At the DFT-r2SCAN level, SnSi2 (P6/mmm, no. 191) (at 3 GPa) (remark: doubtful: it includes the strain energy of another functional's geometry) shows an enthalpy relative to the Imma phase of 381.0 meV per atom.
According to HSE06@PBE, SrAgPO4 (Cmcm, no. 63) (on the lattice of CaAgPO4) has a calculated direct band gap of 4.933 eV.